[HSE06-D3(BJ)//r2SCAN+rVV10] OH-terminated amorphous Al2O3 (7.2 OH nm⁻²), reaction MoF6 → MoF5* + F* at a full inhibitor layer of ethanol (bound by EtOH + OH* → C2H5O* + H2O; 5.4 per nm²), less one molecule per cell,, 1.11 nm² cell (remark: not checked against measurements; one patch of a glass that a learned potential made; the inhibitors move aside, over an unknown barrier; the slab has a lower form): transition-state destabilization by the inhibitor (positive if raised), inhibited minus uninhibited surface at their respective best sites = 1.69 eV